Calculated properties

Within LAK on r2SCAN geometries, an In atom (neighbours O at 2.02, 2.04, 2.12 and 2.13 Å; nearest metal Ga at 3.17 Å; 2.48 Å from the defect) at an O vacancy (charge +2; the missing O was bonded to 1 In, 2 Ga and 1 Zn; nearest metals Ga at 1.9 Å, Ga at 2.0 Å, Zn at 2.1 Å, In at 2.5 Å and Zn at 3.7 Å) in amorphous InGaZnO4 with a low mass density of 5.24 g cm⁻³ (remark: such values missed their lab check, which had only other elements; a learned potential made the glass; includes a lasting rearrangement of the glass) is found to have an indium-115 quadrupolar coupling C_Q of -319 MHz and an EFG asymmetry parameter η of 0.25.
An In atom (with a share of the trapped electrons; neighbours O at 2.12, 2.23, 2.25 and 2.28 Å; H at 2.03 Å; nearest metal Ga at 2.76 Å; 1.98 Å from the defect) at an O vacancy holding one H (charge -1; as H on metal; the missing O was bonded to 3 In and 1 Ga; nearest metals Ga at 1.4 Å, In at 2.0 Å, In at 2.5 Å, In at 3.6 Å and Ga at 3.9 Å) in non-crystalline In–Ga–Zn oxide with [In]:[Ga]:[Zn] = 3:1:1 was studied in r2SCAN (remark: such values missed their lab check, which had only other elements; a learned potential made the glass; metals trap two of the electrons, and in HSE06 such forms are almost never as stable as charge +1), where its indium-115 quadrupolar coupling C_Q equals 215 MHz and its EFG asymmetry parameter η equals 0.50.
An In atom (bonded to 5 O; to 6 O without the defect; 2.74 Å from the defect) at interstitial H (charge -1; as a hydroxyl; nearest metals In at 2.6 Å, In at 2.7 Å, In at 2.7 Å, In at 3.2 Å and In at 3.2 Å) in am-In2O3 was studied in HSE06 on r2SCAN geometries (remark: such values missed their lab check, which had only other elements; a learned potential made the glass; it may ionize in a larger cell; metals trap two of the electrons, and in HSE06 such forms are almost never as stable as charge +1; includes a lasting rearrangement of the glass), where its indium-115 quadrupolar coupling C_Q equals -283 MHz.
An In atom (bonded to 6 O; 3.65 Å from the defect) at an O vacancy holding one H (charge +1; as H on metal; the missing O was bonded to 4 In; nearest metals In at 2.0 Å, In at 2.3 Å, In at 2.6 Å, In at 2.7 Å and Ga at 3.4 Å) in amorphous In-Ga-Zn oxide (In:Ga:Zn = 10:1:1) was studied in LAK on r2SCAN geometries (remark: such values missed their lab check, which had only other elements; a learned potential made the glass; the sign means little, as η is near 1), where its indium-115 quadrupolar coupling C_Q equals -252 MHz.
Within HSE06 on r2SCAN geometries, an In atom (bonded to 5 O; 3.87 Å from the defect) at interstitial H (charge -1; as H on metal; nearest metals Zn at 1.5 Å, Ga at 2.1 Å, In at 2.6 Å, In at 3.2 Å and Ga at 3.5 Å) in non-crystalline In–Ga–Zn oxide with [In]:[Ga]:[Zn] = 2:1:1 (remark: such values missed their lab check, which had only other elements; a learned potential made the glass; usually not the lowest form at this charge) is found to have an indium-115 quadrupolar coupling C_Q of -183 MHz.